* beta-HgS (F-43m), substitutional Mn on the Hg site, 1 in 16: AM05 net spin magnetization integrated over the cell 4.927 μ_B, maximum spin magnetic moment on a single atom 4.145 μ_B
* diamond (C), Be on a lattice site, 1 in 54: mBJ (remark: doubtful) net spin magnetization integrated over the cell 2 μ_B
* InYSe3 (R-3), neutral vacancy on the In sublattice, 30-atom cell: LDA (remark: doubtful: the moment doesn't fit the electron count, so bands are partly filled on this k-mesh) net spin magnetization integrated over the cell 2.015 μ_B, maximum spin magnetic moment on a single atom 0.293 μ_B
* Al2SiO5 (Pnnm), substitutional Pb on the Al site (5-fold site), 1 in 8: r²SCAN+rVV10 net spin magnetization integrated over the cell 1 μ_B, maximum spin magnetic moment on a single atom 0.191 μ_B
* YLaSiO5 (Pc), substitutional In on the Si site (site 1 of 2), 1 in 4: r²SCAN net spin magnetization integrated over the cell 1 μ_B, maximum spin magnetic moment on a single atom 0.566 μ_B
* FeCr3Mn2O8 (R-3m), neutral vacancy on the Cr sublattice, 28-atom cell: TASK (remark: doubtful: the moment doesn't fit the electron count, so bands are partly filled on this k-mesh) net spin magnetization integrated over the cell 2.109 μ_B, maximum spin magnetic moment on a single atom 4.498 μ_B
* AuRb4Br3 (Cmmm), neutral vacancy on the Au sublattice, 32-atom cell: r²SCAN net spin magnetization integrated over the cell 1 μ_B, maximum spin magnetic moment on a single atom 0.021 μ_B
* post-perovskite MgGeO3 (Cmcm), Nb substituting for Ge, 1 in 6: GGA-PBEsol net spin magnetization integrated over the cell 0.958 μ_B, maximum spin magnetic moment on a single atom 0.417 μ_B
* AgRb2Br3 (Pnma), substitutional Pt on the Ag site, 1 in 8: r²SCAN+rVV10 net spin magnetization integrated over the cell 1 μ_B, maximum spin magnetic moment on a single atom 0.681 μ_B
* VMoNbS6, neutral S vacancy (next to 1 Nb and 2 V) in a sheet, 27-atom cell: r²SCAN+rVV10 (remark: doubtful: the moment doesn't fit the electron count, so bands are partly filled on this k-mesh) net spin magnetization integrated over the cell 3.125 μ_B, maximum spin magnetic moment on a single atom 0.748 μ_B
* LiYS2 (I41/amd), neutral Li-on-Y antisite, 32-atom cell: r²SCAN (remark: doubtful: the moment doesn't fit the electron count, so bands are partly filled on this k-mesh) net spin magnetization integrated over the cell 0.993 μ_B, maximum spin magnetic moment on a single atom 0.117 μ_B
* NbBiMnO5 (P1), substitutional Sn on the Bi site, 1 in 4: r²SCAN+rVV10 net spin magnetization integrated over the cell 1 μ_B, maximum spin magnetic moment on a single atom 4.274 μ_B
* Ti3SiO8 (Pm), substitutional Bi on the Ti site (site 3 of 3), 1 in 6: r²SCAN+D3(BJ)-ATM (remark: doubtful: it relaxed to a cell whose proportions differ from the given one's by over 8%) net spin magnetization integrated over the cell 1 μ_B, maximum spin magnetic moment on a single atom 0.175 μ_B
* perovskite SnBaO3, substitutional B on the Sn site, 1 in 8: PBEsol+D3(BJ) (remark: doubtful) net spin magnetization integrated over the cell 0.001 μ_B, maximum spin magnetic moment on a single atom 0.000 μ_B
* CdMgS2 (P3m1), neutral vacancy on the Mg sublattice (site 1 of 3), 48-atom cell: PBEsol+D3 net spin magnetization integrated over the cell 1.998 μ_B, maximum spin magnetic moment on a single atom 0.570 μ_B
* NiRh5Mg2B2 (P4/mbm), neutral vacancy on the Ni sublattice, 40-atom cell: GGA-PBEsol (remark: doubtful) net spin magnetization integrated over the cell 2.686 μ_B
* PbPoMnO6 (P312), neutral vacancy on the O sublattice, 27-atom cell: TM net spin magnetization integrated over the cell 7 μ_B, maximum spin magnetic moment on a single atom 2.623 μ_B
* SrCsCO3F (Amm2), substitutional Na on the Sr site, 1 in 4: WC net spin magnetization integrated over the cell 0.999 μ_B, maximum spin magnetic moment on a single atom 0.116 μ_B
* Al2GaSc2N5 (R3m), substitutional Cd on the Al site (site 2 of 2), 1 in 8: LDA (remark: doubtful) net spin magnetization integrated over the cell 0.446 μ_B, maximum spin magnetic moment on a single atom 0.058 μ_B
* Al3Fe4Ge (P4/mmm): GGA-PBEsol (remark: doubtful) net spin magnetization integrated over the cell 7.066 μ_B
* palmierite-type V2Sr3O8, substitutional H on the O site (2-fold site), 1 in 16: r²SCAN+rVV10 net spin magnetization integrated over the cell 1 μ_B, maximum spin magnetic moment on a single atom 0.671 μ_B
* hexagonal perovskite Ru2LaBa3O9, neutral Ag interstitial defect, 30-atom cell: r²SCAN net spin magnetization integrated over the cell 5 μ_B, maximum spin magnetic moment on a single atom 0.940 μ_B
* TlBaAs (P3m1), substitutional Cd on the Tl site, 1 in 9: PBEsol0 net spin magnetization integrated over the cell 1 μ_B, maximum spin magnetic moment on a single atom 0.121 μ_B
* AlGa4In3N8 (P3m1), neutral vacancy on the Ga sublattice (site 4 of 4), 48-atom cell: r²SCAN50 net spin magnetization integrated over the cell 3 μ_B, maximum spin magnetic moment on a single atom 0.570 μ_B